rVV10 gives C₄H₅N₃Se₅ in P-1, No. 2 (remark: doubtful: the cell isn't fully relaxed; without LO-TO splitting) an ω_max(Γ) of 3337 1/cm.

r²SCAN gives Pd3Co2 in Cmmm (remark: without LO-TO splitting) an ω_max(Γ) of 281 1/cm.

MACE-MPA-0 (machine-learned potential) gives Cd4Mn6TeS3Se6 in Pm (remark: without LO-TO splitting) an ω_max(Γ) of 277 1/cm.

MACE-MPA-0 (machine-learned potential) predicts that BiLuMg₂O₆ in R3, No. 146 (remark: without LO-TO splitting) has an ω_max(Γ) of 596 1/cm.

MACE-MPA-0 (machine-learned potential) predicts that Ni₆PdCo₂ in C2/m, No. 12 (remark: without LO-TO splitting) has an ω_max(Γ) of 247 1/cm.

SevenNet-l3i5 (machine-learned potential) gives Re₃Si in Fm-3m, No. 225 (remark: without LO-TO splitting) an ω_max(Γ) of 266 1/cm.

PET-MAD-S 1.6 (machine-learned potential) predicts that AgLaAsF in P4/nmm, No. 129 (remark: without LO-TO splitting) has an ω_max(Γ) of 256 1/cm.

PET-OMat-S (machine-learned potential) gives Co₃PtB₂ in Fmm2, No. 42 (remark: without LO-TO splitting) an ω_max(Γ) of 509 1/cm.